Computed values

| formula | space group | case | theory | remark | result |
|---|---|---|---|---|---|
| monoclinic HfO₂ | No. 14 | complex formed by silicon replacing hafnium and copper in an interstitial position (Si_Hf–Cuᵢ), charge 0, spin 1/2, about C1 symmetry, nucleus: O with 1 Cu at 2.08 Å and 3 Hf at 2.11 to 2.17 Å, 2.08 Å from the atom with the most spin | DD-PBE0 on HSE06 geometries | - | isotropic ¹⁷O hyperfine coupling a -51.5 MHz; axial ¹⁷O hyperfine coupling b (A∥ = a + 2b) -7.60 MHz; net spin on the atom (in its Voronoi cell) 0.053 electrons |
| PtSSe/PtS₂ heterobilayer (PtSSe on top, S-Pt-Se from the bottom) with the top layer slid 1/6 of the long cell diagonal from AbC CbA stacking | - | sites lettered from the bottom, anions in capitals, strained to a common lattice, AbC AcB is at 1/3 | r2SCAN+rVV10 | not checked against measurements | energy relative to AbC AcB stacking 72.74 meV per unit cell; interlayer spacing between the facing atomic planes 3.389 Å; electrostatic potential step (vacuum above minus below) 729.6 mV |
| amorphous multicomponent oxide with In, Ga and Zn cations in a mole ratio of 1:3:2 | - | O atom (bonded to 3 Ga; 2.72 Å from the defect) at an O vacancy holding two H (charge +2; as one H on metal and a hydroxyl; the missing O was bonded to 1 Ga and 3 Zn; nearest metals Zn at 1.8 Å, Zn at 1.9 Å, Ga at 2.2 Å, Zn at 2.9 Å and Ga at 3.3 Å) | r²SCAN | such values missed their lab check; a learned potential made the glass | quadrupole coupling C_Q of ¹⁷O 4.36 MHz; field-gradient asymmetry η 0.78 |
| SiH₂I₂(ads) on Si-terminated t-MoSi₂(112) (Cl precoverage = 8.1 nm⁻²) | - | 1.24 nm² cell | RPBE//rev-vdW-DF2 | the same calculation in rev-vdW-DF2 missed its lab check on clean surfaces; the surface itself rearranges; the layer has a lower arrangement that the search missed; may include a further rebuilding of the surface | adsorption energy (negative if bound) 0.30 eV; change in adsorption energy from the clean surface (positive if weaker) 0.13 eV |
| cubic Sc₂O₃ | No. 206 | complex formed by nitrogen replacing oxygen and an oxygen vacancy (N_O–V_O), charge +1, C1 symmetry, local vibrational mode: the only one, mainly a stretch of Sc-N | PBEsol at r2SCAN's lattice | its lab check passed, but had no case like this | harmonic wavenumber 732 cm-1 |
| an adlayer of NH on Al-terminated D023-ZrAl3(110) | - | 1.47 nm² cell | r2SCAN+rVV10//rev-vdW-DF2 | not checked against measurements; the surface itself rearranges | mean formation energy per adsorbate (12.2 per nm², against NH3(g) and H2(g)) -0.90 eV; mean formation energy per adsorbate (14.3 per nm², against NH3(g) and H2(g)) -0.79 eV |
| (100) surface of Si₀.₅Ge₀.₅ whose dimers each carry OH on silicon and H on germanium, on alternate sides of the row | - | etch step (*Ge)2(*GeH)Si(OH) + HF(g) + HF(g) → (*Ge)(*GeH)SiF(OH) + *GeH + HF(g) (HF breaking the Si-Ge back bond, with a second HF as the proton's relay), at the Si that starts bonded to O at 1.66, Ge at 2.39, Ge at 2.39 and Ge at 2.46 Å, whose 2.39 Å bond breaks, 1.22 nm² cell | RPBE//r2SCAN+rVV10 | not checked against measurements; a better way to the gas may need less; one random arrangement of the alloy | desorption energy of the gaseous product 0.01 eV |
| Ru | P63/mmc | H-O pair (interstitial H and interstitial O), 96-site supercell, 3.21 Å apart, sharing 1 host neighbour, H beside 6 Ru, O beside 4 Ru | r²SCAN | - | change in the relaxation volume on pairing 0.0 Å³; largest displacement of a host atom 0.38 Å; Bader charge of H -0.20 e; shortest H-Ru distance 1.87 Å; Bader charge of O -0.96 e; shortest O-Ru distance 1.87 Å |
| α-cristobalite SiO₂(101) surface with 4.9 single silanol groups per nm² | - | band of the antisymmetric N-C stretch of CH3 bonded to N (mixed with the rock of CH3 bonded to N; the higher in wavenumber of 2 such; 2 modes per cell) at the reacting site after the step O-Mo(NMe2)3* → O-MoH(NMe2)2* + MeN=CH2 (earlier: Mo(NMe2)4 binds at O-H and loses NMe2 as HNMe2), 1.6 nm² cell | r2SCAN+rVV10 | not checked against measurements; the product may have lower forms | infrared intensity (per cell, field normal to the surface) 19 km/mol |
| single Ni impurity in porous organosilicate glass (SiCOH) with methyl groups numbering two-thirds of the Si atoms | - | charge +2, mean over cells' lowest sites | r²SCAN | the glass is a bond-switching model | Bader charge of Ni 1.33 e; net spin moment 2 μB |
| Si-H cleavage, Si(CH₃)₃-H cluster for H-rich SiC or SiCO, HF₂⁻, aqueous | - | 3 further explicit waters, etchant at 1 mol/L, direct path with no adduct | PBE0-D3(BJ)/SMD//B3LYP-D4 | this method missed its lab check; the change with temperature is unreliable | log10 of the Eyring rate per bond in s⁻¹ (80 °C, 1 mol/L of etchant) -3.2 |
| beta-Si3N4 | P63/m | Si on N's site next to interstitial H, on the N site with 3 Si neighbours at a mean 1.74 Å, net spin 1 μB at charge -1 and 0 μB at charge -2, in a metastable form at charge -2 | r²SCAN | one charge is never the lowest (negative U); the pair isn't bound at some charges; such values missed their lab check | relaxation energy (charge -1, from the geometry of charge -2) 1.06 eV; Huang Rhys factor (charge -1, from the geometry of charge -2) 28; effective phonon energy (charge -1, along the -1/-2 configuration coordinate) 32 meV; relaxation energy (charge -2, from the geometry of charge -1) 1.02 eV; Huang Rhys factor (charge -2, from the geometry of charge -1) 28; effective phonon energy (charge -2, along the -1/-2 configuration coordinate) 31 meV |